| crystal | space group | system | method | remark | result |
|---|---|---|---|---|---|
| AlB2-type LuB$_2$ | P6/mmm | cell and coordinates from the r²SCAN meta-GGA | r2SCAN + SOC | - | G/A (ballistic) across (0001) 0.620 ×10¹⁵ S/m²; G/A (ballistic) across (10$\bar{1}$0) 0.708 ×10¹⁵ S/m²; G/A (ballistic) across (11$\bar{2}$0) 0.705 ×10¹⁵ S/m²; G/A (ballistic) across (10$\bar{1}$1) 0.693 ×10¹⁵ S/m² |
| Mg$_3$Ir | P6$_3$cm | cell and coordinates from the r²SCAN meta-GGA | r2SCAN meta-GGA | - | G/A (ballistic) across (0001) 0.418 ×10¹⁵ S/m²; G/A (ballistic) across (10$\bar{1}$0) 0.409 ×10¹⁵ S/m²; G/A (ballistic) across (11$\bar{2}$0) 0.412 ×10¹⁵ S/m²; G/A (ballistic) across (10$\bar{1}$1) 0.454 ×10¹⁵ S/m² |
| LuNi$_2$Si$_2$ | I4/mmm | - | HSE06 hybrid DFT | not checked against measurements | G/A (ballistic) across (001) 0.907 ×10¹⁵ S/m²; G/A (ballistic) across (100) 0.690 ×10¹⁵ S/m²; G/A (ballistic) across (110) 0.657 ×10¹⁵ S/m²; G/A (ballistic) across (101) 0.744 ×10¹⁵ S/m²; G/A (ballistic) across (111) 0.688 ×10¹⁵ S/m²; orientation-averaged ballistic conductance per unit area 0.776 ×10¹⁵ S/m² |
| YNi$_4$B | P6/mmm | cell and coordinates from the r²SCAN meta-GGA | LAK | - | G/A (ballistic) across (0001) 0.628 ×10¹⁵ S/m²; G/A (ballistic) across (10$\bar{1}$0) 0.334 ×10¹⁵ S/m²; G/A (ballistic) across (11$\bar{2}$0) 0.337 ×10¹⁵ S/m²; G/A (ballistic) across (10$\bar{1}$1) 0.482 ×10¹⁵ S/m² |